Calculated properties

| formula | space group | system | method | result |
|---|---|---|---|---|
| Sn₃MoSe₂Te₆ | P3m1, No. 156 | - | revTPSS | density of electronic states g(E) within roughly 0.4 eV on either side of the Fermi level 0.516 states/eV per atom |
| V4CoNi3Si4 | Pmm2 | at 6 GPa | HISS | density of electronic states g(E) within roughly 0.4 eV on either side of the Fermi level 0.260 states/eV per atom |
| Al₂Ni | I4/mcm, No. 140 | - | rSCAN | density of electronic states g(E) within roughly 0.4 eV on either side of the Fermi level 0.373 states/eV per atom |
| In₃Ga₃PSb₅ | Pmm2, No. 25 | (001) in-plane biaxial strain of -1.2% | TM | density of electronic states g(E) within roughly 0.4 eV on either side of the Fermi level 0.402 states/eV per atom |
| TaTi₇N₄ | P3m1, No. 156 | - | r²SCAN+SOC | density of electronic states g(E) within roughly 0.4 eV on either side of the Fermi level 0.648 states/eV per atom |
| Zr₄S₂Se₅Te | P3m1, No. 156 | (0001) in-plane biaxial strain of +0.75% | rev-vdW-DF2 | density of electronic states g(E) within roughly 0.4 eV on either side of the Fermi level 0.234 states/eV per atom; energy relative to the unstrained structure 0.889 meV per atom; average of the two in-plane principal stresses (tension taken as positive) 0.837 GPa |
| molybdenum(IV) oxide (MoO₂) | Pa3̄, No. 205 | at the lattice parameters of RuO₂ | DFT (PBEsol) | density of electronic states g(E) within roughly 0.4 eV on either side of the Fermi level 0.705 states/eV per atom; spin polarization P close to the Fermi level 21.26 %; highest spin moment of any atom 1.027 μB |
| LaAgSb | P6₃/mmc, No. 194 | at the lattice parameters of LaCuSb | DFT (PBEsol) | density of electronic states g(E) within roughly 0.4 eV on either side of the Fermi level 0.218 states/eV per atom |
| Ge₃Si₂C | P3m1, No. 156 | - | DFT-LDA | density of electronic states g(E) within roughly 0.4 eV on either side of the Fermi level 0.148 states/eV per atom |
| Hf₂TaMoGe₂ | Pmc2₁, No. 26 | - | OFR2 | density of electronic states g(E) within roughly 0.4 eV on either side of the Fermi level 0.285 states/eV per atom |
| TaCoSe₅ | Cmcm, No. 63 | uniaxial strain ∥ [100]: +2.25% | HISS | density of electronic states g(E) within roughly 0.4 eV on either side of the Fermi level 0.324 states/eV per atom |
| Sc₄PtAuAg₆ | I4mm, No. 107 | - | DFT (PBEsol) | density of electronic states g(E) within roughly 0.4 eV on either side of the Fermi level 0.421 states/eV per atom |
| LTO lanthanum copper oxide | - | (001) in-plane biaxial strain of +2% | DFT (PBEsol) | density of electronic states g(E) within roughly 0.4 eV on either side of the Fermi level 0.149 states/eV per atom; energy relative to the unstrained structure 6.496 meV per atom; average of the two in-plane principal stresses (tension taken as positive) 3.976 GPa |
| Ta₂Sn₃Te₁₀ | P3̄m1, No. 164 | (0001) in-plane biaxial strain of +3% | DFT-LDA | density of electronic states g(E) within roughly 0.4 eV on either side of the Fermi level 0.609 states/eV per atom |
| Sc₅Pb₃ | P6₃/mcm, No. 193 | - | r2SCAN meta-GGA | density of electronic states g(E) within roughly 0.4 eV on either side of the Fermi level 0.681 states/eV per atom |
| Magnéli phase Ti₉O₁₇ | - | (010) in-plane biaxial strain of -1% | r2SCAN meta-GGA | density of electronic states g(E) within roughly 0.4 eV on either side of the Fermi level 0.495 states/eV per atom; energy relative to the unstrained structure 2.394 meV per atom; average of the two in-plane principal stresses (tension taken as positive) -3.852 GPa |